First-principles data

Task: estimate the transition-state theory on optB88-vdW//r2SCAN+rVV10 (no better than guessing on published processes) result for the initial uptake of HfCl4 after the inhibitor butylphosphonic acid (100 Pa; a layer with a one-molecule gap in each cell wherever it stays) on bare Cu(111) versus amorphous SiO2 with 4.1 OH per nm² (precursor at 10 Pa) (remark: r2SCAN+rVV10 missed its lab check on sticking probabilities; first steps on ideal surfaces, not a film's selectivity; one patch of a glass that a learned potential made; the slab has a lower form; this approach missed its lab check on selectivity; uptake on Cu(111) is rough; uptake on SiO2 may be too high).
Answer: log10 of the uptake rate ratio of Cu(111) to SiO2 at 150 °C -10.4, log10 of the uptake rate ratio of Cu(111) to SiO2 at 250 °C -9.2 and log10 of the uptake rate ratio of Cu(111) to SiO2 at 350 °C -8.5